Computed values

missing oxygen atom in amorphous In-Zn oxide with an In-to-Zn atomic ratio of 1:5, 150-atom sample no. 2, Fermi level at the conduction band minimum, against ½O2 by DD-PBE0 (remark: a learned potential made the glass; not checked against measurements; a lower path may be missing) => lowest formation energy plus long-range migration barrier (charge +2) 3.84 eV